First-principles data

crystal & space group & theory & result \\
\hline
Pb4SeS2Te & Pmmm & r2SCAN & energy of formation -0.59 eV per atom \\
PdSc₂Si₂ & #127 & r2SCAN & density of states within about 0.2 eV of the Fermi level 0.532 states/eV per atom \\